Calculated properties

With RPBE, we obtain for an N dangling bond (backed by three Ga) near the interface of Al2O3 on GaN(0001) (1.1 Å into the GaN from interface 2, the N face, (000-1), of GaN against Al2O3, total charge 0, reaction: N-H → bare N + H on a nearby anion) (remark: one path at one site in one model; no saddle lies above both ends; not checked against measurements) a forward activation energy of 2.01 eV.

With RPBE//r2SCAN+rVV10, we obtain for the etch step (*Si)3SiF + HF(g) + NH3(g) → (*Si)2SiF2 + *SiH + NH3(g) (HF breaking the Si-Si back bond, with NH3 as the proton's relay) on Si(111), with one H on each top Si atom (1.15 nm² cell) (remark: r2SCAN+rVV10 missed its lab check on barriers; a higher saddle may lie on the way; the saddle covers only a later part of the step) an intrinsic activation energy (relative to the adsorbed reactant) of 2.04 eV and a TS energy relative to separated reactants of 1.53 eV.

Calculations on an adlayer of acac on Ru(10-15) (1.35 nm² cell, acac: acetylacetonate) with r2SCAN+rVV10//rev-vdW-DF2 (remark: not checked against measurements; lies above a mixture of thinner and denser layers in rev-vdW-DF2) yield a ΔEf per adsorbate at θ = 3.7 nm⁻² (ref. CH4(g), H2O(g), H2(g)) of 4.38 eV.

With r2SCAN+rVV10, we obtain for H2O on an initially clean, non-crystalline HfO2 surface (coverage 0.84 per nm², intact) (remark: one small patch, and a learned potential made the glass; at best metastable, as a reacted form is lower in r2SCAN+rVV10) a net atoms-in-molecules (Bader) charge on the adsorbate of 0.00 e and a shift in the local vacuum level above the surface upon adsorption of -0.09 eV.

With r2SCAN-D4//ωB97X-D3(BJ), we obtain for gaseous Te(NH2) (name: amidotellurium) (remark: not checked against measurements) an IE_v of 8.12 eV, an EA_vert of 1.09 eV, an AEA of 1.50 eV and an anion vertical detachment energy of 1.58 eV.

With PBE0-D3(BJ), we obtain for the gas-phase reaction InCl2I → InCl2 + I a r(In-I), leaving ligand, reactant geometry of 2.619 Å, an overall Wiberg-Mayer bond order between the leaving ligand and the rest of the complex of 1.09, a compliance-based force constant of the bond that breaks of 167 N/m, a q_Bader(leaving ligand) in the reactant of -0.35 e and an unrelaxed electronic dissociation energy of 284 kJ/mol.

With LAK on r2SCAN geometries, we obtain for an O vacancy (charge +1; the missing O was bonded to 3 In and 1 Ga; nearest metals In at 2.1 Å, In at 2.1 Å, Ga at 2.4 Å, In at 2.6 Å and In at 3.6 Å) in amorphous In-Ga-O with In:Ga = 3:1 (remark: not checked against measurements; a learned potential made the glass; it may ionize in a larger cell; this form is never the stable one in HSE06) a square root of the second central moment of the full EPR spectrum due to In, Ga and H hyperfine interactions of 242.6 mT, a standard deviation of the full EPR spectrum due to In, Ga and H hyperfine splittings excluding the largest-contributing nucleus of 79.9 mT and a spin participation number divided by the number of atoms in the cell (N ≈ 180) of 0.061.

Calculations on one Al atom on free-standing nanoporous graphene with a F-terminated one-ring pore (6 C atoms removed, 6 rim atoms each bonded to one F) with r2SCAN+rVV10 (remark: this method missed its lab check) yield a transition-state energy for penetration relative to the free atom of -0.66 eV, an energy of the penetration transition state referenced to bulk Al of 3.08 eV and an energy at the top of the pass-through path measured from the adatom state on the pristine monolayer of 0.41 eV.

With r2SCAN+rVV10, we obtain for the reaction Si-H + CH3OH → Si-OCH3 + H2 of one molecule with one Si-H bond in amorphous hydrogenated silicon carbonitride (a-SiCN:H) containing 39 at.% hydrogen (Si36N22C28H54 model) (at one 1.49 Å bond picked for a low product, with the attacked Si bonded to 1 H, 1 N and 2 C, and the leaving H to 1 Si) (remark: this method missed its lab check on reaction energies; the glass is a bond-switching model) a Gibbs free energy of reaction at 25 °C with the byproduct released to the gas phase and each gas at 1 bar of -1.28 eV, a Gibbs free energy of reaction at 400 °C with the byproduct released to the gas phase and each gas at 1 bar of -1.16 eV and a Gibbs free energy of reaction at 900 °C with the byproduct released to the gas phase and each gas at 1 bar of -1.06 eV.

With r2SCAN+rVV10, we obtain for a lone Na atom on free-standing graphene with a six-atom hole made by deleting a single ring (where it lands) (remark: this method missed its lab check) an out-of-plane distance from the centre plane of the sheet of 0.00 Å.

With ωB97M-V/SMD//B3LYP-D4 with 12 explicit outer waters, we obtain for the uptake of one H2O molecule by [SiF(OH)3](aq) yielding [SiF(OH)4]⁻(aq) plus H⁺(aq) (remark: this method missed its lab check; the method's mean absolute error on like measurements is 1.6 log units) a pKa value at 25 °C of 7.5 and a ΔG°_rxn(25 °C) of 42.7 kJ/mol.

With RPBE on rescaled r2SCAN geometries, we obtain for a freestanding 0.71-nm-thick (10-10)-oriented thin film of Os (P63/mmc) (6 atomic layers, both faces Os-terminated and cut 0.79 Å above the next layer) (remark: functionals differ widely on its moments) a max. site magnetic moment of 0.00 μ_B.

With binary-encounter-Bethe (BEB) theory on Hartree-Fock orbitals with an ωB97M-V threshold, we obtain for gaseous Te(SiH3) (name: (silyl)tellurium) (remark: not checked against measurements) a total cross section for ionization by electron impact at 10 eV of 0.379 Å², a total cross section for ionization by electron impact at 12 eV of 1.33 Å², a total cross section for ionization by electron impact at 15 eV of 3.02 Å², a total cross section for ionization by electron impact at 20 eV of 5.49 Å², a total cross section for ionization by electron impact at 30 eV of 8.39 Å² and a total cross section for ionization by electron impact at 50 eV of 9.84 Å².

With transition-state theory on r2SCAN-D4//ωB97M-V, we obtain for the gas-phase reaction SnI4 + NH3 → SnI3(NH2) + HI (remark: not checked against measurements; the saddle lies below the separated products; the barrier from the reactants' complex may be much higher) a log10(k_obs/s⁻¹) under pseudo-first-order conditions, 100 Pa co-reactant, 200 °C of -4.6, a log10(k_obs/s⁻¹) under pseudo-first-order conditions, 100 Pa co-reactant, 300 °C of -3.2 and a log10(k_obs/s⁻¹) under pseudo-first-order conditions, 100 Pa co-reactant, 400 °C of -2.2.

With optB86b-vdW on r2SCAN geometries, we obtain for Al substituting for Ta (Al_Ta) in Ta2C (P-3m1) (remark: not checked against measurements) a dissolution energy of Al with elemental bulk Al and Ta as reference states of 1.75 eV.

Calculations on a vacuum-separated ZrO2 (010) slab containing 6 cation planes and constructed from the non-centrosymmetric orthorhombic structure (space group Pca2_1) (polar axis c, with 1 × (O replaced by 2 F) on each face per 27 Å² cell) with one-shot HSE06 on r2SCAN+rVV10 orbitals and geometries (remark: not checked against measurements; the k-mesh can miss a band edge) yield an electron affinity measured from the bulk EC to the mean of the two surface vacuum levels of 4.00 eV.

With GGA-PBEsol, we obtain for the band of the antisymmetric deformation of SiH3 bonded to Ge (2 modes per cell) at the reacting site after the step SiH4(g) → SiH3* + H* (at two bonded surface atoms (bare Ge and bare Ge)) on otherwise H-covered Ge(110) (1.4 nm² cell) (remark: the product may have lower forms) an intensity-weighted ⟨ν̃_harm⟩ of 880 cm⁻¹.

With ωB97X-D3(BJ), we obtain for gaseous RhCp(py)⁺ (doublet, rearranged, cation of: (cyclopentadienyl)(pyridine)rhodium) a Rh Hirshfeld charge of 0.44 e and a spin population (Hirshfeld) of the rhodium atom of 0.71.

Calculations on the reaction MoO2I2(g) + 4 BH3(g) → Mo(s) + 2 BH2OH(g) + 2 BH2I(g) + H2(g) with r2SCAN+rVV10//rev-vdW-DF2 (remark: this method missed its lab check, putting depositions too far uphill) yield a ΔEel for the reaction of -3.81 eV, a reaction free energy at 200 °C with each gas at 1 bar of -3.59 eV, a reaction free energy at 300 °C with each gas at 1 bar of -3.59 eV and a reaction free energy at 400 °C with each gas at 1 bar of -3.58 eV.

Calculations on β′-AgZn (r2SCAN structure) with LAK yield a ρ₀λ product (constant mean free path approximation) of 8.22 ×10⁻¹⁶ Ω m².

With rev-vdW-DF2, we obtain for Me2NH on bare Rh(111) (coverage 1.01 per nm², intact) a length of the shortest adsorbate-to-surface N-Rh bond of 2.17 Å.

With CCSD(T)//ωB97X-D3(BJ), we obtain for the unimolecular decomposition of IrO2I(g) to IrOI(g) and O(g) (remark: not checked against measurements; some of this molecule's thresholds have a large triples correction; includes a large, rough spin-orbit shift; a ground state's spin is unsure) a D_0 of 5.31 eV.

Calculations on SrIn4 (I4/mmm) (r2SCAN structure) with PBEsol + Boltzmann transport with a constant relaxation time (remark: the same calculation in r2SCAN missed its lab check on Hall coefficients for a constant mean free path; so anisotropic that a polycrystal's value can lie far from the mean) yield a weak-field ordinary Hall coefficient at 295 K with the magnetic field along the a axis of -1.46 ×10⁻¹⁰ m³/C, a low-field ordinary Hall coeff. (295 K, B ∥ c, n-type negative) of 8.06 ×10⁻¹⁰ m³/C and a direction-averaged ordinary low-field Hall coefficient RH at 295 K (negative for electrons) of 1.72 ×10⁻¹⁰ m³/C.

Calculations on an O vacancy (charge +1; the missing O was bonded to 1 In, 1 Ga and 2 Zn; nearest metals In at 1.6 Å, Zn at 2.3 Å, Zn at 2.5 Å, Ga at 2.7 Å and Zn at 3.5 Å) in amorphous 1:1:2 indium-gallium-zinc oxide with r2SCAN meta-GGA (remark: not checked against measurements; a learned potential made the glass; this form is never the stable one in HSE06) yield a square root of the second central moment of the full EPR spectrum due to In, Ga and H hyperfine interactions of 521.9 mT, a standard deviation of the full EPR spectrum due to In, Ga and H hyperfine splittings excluding the largest-contributing nucleus of 2.5 mT and a spin participation number divided by the number of atoms in the cell (N ≈ 160) of 0.035.

Calculations on the band of the O-H stretch of OH bonded to three Al (7 modes per cell) on chlorinated α-Al2O3(0001), with 5.1 terminal Cl and 5.1 bridging OH per nm² (1.4 nm² cell) with r2SCAN+rVV10 (remark: such values missed their lab check in r2SCAN+rVV10) yield an intensity-weighted ⟨ν̃_harm⟩ of 3600 cm⁻¹, a fundamental frequency in the Morse oscillator model of 3403 cm⁻¹ and a harmonic freq. (deuterated, H → D) of 2620 cm⁻¹.

With HSE06-D3(BJ)//r2SCAN+rVV10, we obtain for the etch step (*NH)2(*O)Si(OH) + HCl(g) → (*NH)2(*O)SiCl + H2O(g) (HCl replacing OH) on amorphous Si2N2O with 1.7 NH2, 3.4 OH and 3.4 NH per nm² (at the Si that starts bonded to O at 1.62, O at 1.66, N at 1.70 and N at 1.73 Å, whose 1.62 Å bond breaks, 1.18 nm² cell) (remark: its edge-sharing tetrahedra may be unusually reactive; one patch of a glass that a learned potential made; one site of one small amorphous model; the surface is metastable, as it has a lower form) a calculated gap between the highest occupied and lowest unoccupied levels of the thin slab, surface states included, after the step and loss of any gaseous product of 5.20 eV, an E_HOMO of the reacted slab (E_vac = 0, any gas product removed) of -6.23 eV and a vacuum-aligned lowest unoccupied level of the product slab, free of gaseous products of -1.03 eV.

Calculations on NiAl (Pm-3m) (under a constant hydrostatic pressure of 4 GPa, in tension along [100], other stresses relaxed, stress and strain counted from the hydrostatic state) with r2SCAN meta-GGA (remark: past the first instability in r2SCAN) yield an enthalpy change ΔH at a tensile strain of 55% of 713.9 meV atom⁻¹, an enthalpy change ΔH at a tensile strain of 57.5% of 781.0 meV atom⁻¹, an enthalpy change ΔH at a tensile strain of 60% of 848.8 meV atom⁻¹, an enthalpy change ΔH at a tensile strain of 62.5% of 916.8 meV atom⁻¹, an enthalpy change ΔH at a tensile strain of 65% of 984.8 meV atom⁻¹ and an enthalpy change ΔH at a tensile strain of 67.5% of 1051.6 meV atom⁻¹.

With rev-vdW-DF2, we obtain for Ti(CH3CH(CH3)O)4 adsorbed on Al-terminated Al3Ti(110) (remark: this method missed its lab check) an E_ads (negative if bound) of -3.21 eV and a ΔEf [Ti(s), CH4(g), H2O(g), H2(g) reference] of 1.03 eV.

Calculations on the gas-phase reaction CoI → Co + I with ωB97M-V//PBE0-D3(BJ) (remark: spin-orbit coupling is treated only roughly) yield a bond dissociation enthalpy (BDE) at 298 K of 231.9 kJ/mol, a Gibbs free energy of reaction at 298 K and 1 bar of 203 kJ/mol, a Gibbs free energy of reaction at 500 K and 1 bar of 183 kJ/mol and a Gibbs free energy of reaction at 700 K and 1 bar of 162 kJ/mol.

With r2SCAN meta-GGA, we obtain for a Zn atom (bonded to 4 O; 2.45 Å from the defect) at interstitial H (charge +1; as a hydroxyl; nearest metals Zn at 2.4 Å, Zn at 2.4 Å, Zn at 2.6 Å, Zn at 2.8 Å and Zn at 2.8 Å) in amorphous Ga-Zn-O with Ga:Zn = 1:5 (remark: such values missed their lab check; a learned potential made the glass; includes a lasting rearrangement of the glass) a nuclear quadrupole coupling constant C_Q of ⁶⁷Zn of -18.6 MHz and an EFG asymmetry parameter η of 0.86.

Calculations on the sublimation 1/2 Al2(C4H7O2)2(Et)4(s) → AlC8H17O2(g) (C4H7O2 has SMILES CC(=O)C(C)[O-]) (molecular crystal, space group P-1, 2 formula units per primitive cell, an ordered model of a disordered crystal) with rev-vdW-DF2 (remark: this method missed its lab check on differences between like compounds; this functional's sublimation energies depend on the pseudopotentials) yield a sublimation energy excluding zero-point and thermal contributions of 144.1 kJ/mol and an enthalpy of sublimation at 298 K, estimated as the static sublimation energy minus 2RT of 139.2 kJ/mol.

Calculations on the abstraction reaction MoO2Cl2 + H → MoO2Cl + HCl in the gas phase with ωB97X-D3(BJ) yield a Hirshfeld partial charge on the Mo atom of the first product of 0.86 e, an interatomic distance R(H-Cl) of the newly created bond in the second product of 1.28 Å and a Mayer bond order of the new H-Cl bond in the second product of 0.99.